First-principles data

amorphous TiO2 with 4.1 OH per nm², inhibitor layer of aniline (bound by aniline + OH* → C6H6N* + H2O), 1.46 nm² cell, 0.7 molecules per nm² / r2SCAN+rVV10 (remark: one patch of a glass that a learned potential made) / mean length of the N-Ti bonds to the surface 1.93 Å / mean Bader charge of a molecule's largest adsorbed fragment -0.42 e / change in the cell's dipole moment from the uninhibited surface (positive if its positive end points outward) 0.02 e Å
pristine C54-TiSi$_2$(001), inhibitor layer of aniline (bound by aniline → C6H6N* + H*), surface cell area 1.57 nm², 0.6 molecules nm⁻² / r2SCAN+rVV10 (remark: the slab has a lower form) / mean length of the N-Ti bonds to the surface 2.04 Å / mean Bader charge of a molecule's largest adsorbed fragment -0.61 e / change in the cell's dipole moment from the uninhibited surface (positive if its positive end points outward) 0.10 e Å
clean TiN(100) surface, inhibitor layer of 1,2,4-triazole (bound by triazole → C2H2N3* + ½ H2), surface cell area 1.78 nm², 0.6 molecules nm⁻² / r2SCAN+rVV10 / mean length of the N-Ti bonds to the surface 2.21 Å / mean Bader charge of a molecule's largest adsorbed fragment -0.76 e / change in the cell's dipole moment from the uninhibited surface (positive if its positive end points outward) -0.64 e Å